bare monoclinic HfO2(001), surface Hf atom (bonded to 4 O, and to O and C of the adsorbate; 0.7 Å below the adsorbate-free surface's top heavy atom) beside reacted AlMe2(OiPr) (split into C4H10AlO (on Hf and O) and CH3 (on Hf)), coverage 0.95 per nm²
functional: r2SCAN on r2SCAN+rVV10 geometries
remark: the surface is metastable, as it has a lower form; other products may be lower
Q_Bader of Hf (ground state): 2.56 e
atoms-in-molecules (AIM) charge on Hf with the core vacancy present and its charge counted: 2.66 e

(101)-oriented alpha-cristobalite SiO₂ with a silanol number of 4.9 OH/nm2 (all single silanols), reaction B-O-H* + ZnEt2 → B-O-ZnEt* + C2H6 (next cycle's ligand exchange; following O-H* + BCl3 → O-BCl2* + HCl and then O-BCl2* + H2O → O-BCl(OH)* + HCl and then O-BCl(OH)* + H2O → O-B(OH)2* + HCl; the grafted B is bonded to one O of the surface), 1.63 nm² cell
functional: transition-state theory on HSE06-D3(BJ)//r2SCAN+rVV10
remark: r2SCAN+rVV10 missed its lab check on barriers
base-10 logarithm of the forward reaction rate (s⁻¹ per vacant site) for the gaseous reactant at 1 Torr and 100 °C: 0.7
base-10 logarithm of the forward reaction rate (s⁻¹ per vacant site) for the gaseous reactant at 1 Torr and 200 °C: 0.5
base-10 logarithm of the forward reaction rate (s⁻¹ per vacant site) for the gaseous reactant at 1 Torr and 300 °C: 0.5
base-10 logarithm of the forward reaction rate (s⁻¹ per vacant site) for the gaseous reactant at 1 Torr and 400 °C: 0.4
common logarithm of the rate coefficient in s⁻¹ for reaction from the adsorbed state at T = 100 °C: 4.0
common logarithm of the rate coefficient in s⁻¹ for reaction from the adsorbed state at T = 200 °C: 5.7